baddeleyite (zirconium dioxide), substitutional Cl on the O site paired with a H interstitial, charge -1, spin 1/2, on the O site with 3 Zr at a mean 2.09 Å, about C1 symmetry, nucleus: O with 4 Zr at 2.14 to 2.23 Å, 2.17 Å from the atom with the most spin | r²SCAN on HSE06 geometries (remark: in a test radical the isotropic part was over 25% off the all-electron value) | ¹⁷O isotropic hyperfine coupling constant -1.46 MHz | anisotropic ¹⁷O hyperfine coupling constant b (A∥ = a + 2b) -2.63 MHz
baddeleyite-type hafnia, substitutional F on the O site paired with substitutional Lu on the Hf site, charge +1, spin 1/2, on the O site with 3 Hf at a mean 2.08 Å, about C1 symmetry, nucleus: O with 3 Hf at 2.04 to 2.16 Å, 2.83 Å from the atom with the most spin | HSE06 hybrid DFT | ¹⁷O isotropic hyperfine coupling constant -5.85 MHz | anisotropic ¹⁷O hyperfine coupling constant b (A∥ = a + 2b) -6.49 MHz | quadrupolar coupling constant χ of oxygen-17 -1.06 MHz | EFG asymmetry parameter η 0.86 | Voronoi atomic spin population ρ 0.036 electrons | integrated s spin density inside the atomic PAW sphere 0.001 electrons